Simulation summary

clean Al(111), ordered monolayer of the thiol C12H26S (R-SH → RS* + ½ H2, R = dodecyl), 4.15 molecules per square nanometre, with 2 in the computational cell; rev-vdW-DF2 (remark: this kind of calculation missed its lab check; such tilts were far too large); average inclination of the tails to the substrate normal 42 degrees
bare CoSi2(111), ending in a Si-Co-Si trilayer, ordered monolayer of the amine C8H19N (R-NH2 → RNH2*, R = octyl), 4.1 molecules per square nanometre, with 2 in the computational cell; rev-vdW-DF2 (remark: this kind of calculation missed its lab check; such tilts were far too large; not every molecule is bonded to the surface); average inclination of the tails to the substrate normal 40.5 degrees
bare (0001) surface of α-Al₂O₃, ordered monolayer of the phosphonic acid C6H2F5O3P (R-PO(OH)2 → RPO3H* + H*, R = pentafluorophenyl, H* on a surface anion), 2.04 molecules per square nanometre, with 2 in the computational cell; rev-vdW-DF2 (remark: this kind of calculation missed its lab check; such tilts were far too large; protons moved, so the layer isn't quite the equation's product; includes a rearrangement of the surface); average inclination of the tails to the substrate normal 7 degrees